Computed values

With HSE06-D3(BJ)//r2SCAN+rVV10 with a CCSD(T) cluster correction, we obtain for the etch step (*O)2SiF2 + HF(g) + NH3(g) → (*O)SiF3 + *OH + NH3(g) (HF breaking the Si-O back bond, with NH3 as the proton's relay; once the site has reacted with 1 HF) on α-quartz SiO2(10-10) with 7.6 vicinal silanols per nm² (1.31 nm² cell) (remark: r2SCAN+rVV10 missed its lab check on barriers; a lower path may exist) a transition-state energy relative to the separated reactants of -0.37 eV and a ΔE‡_rev (from an intermediate) of 0.15 eV.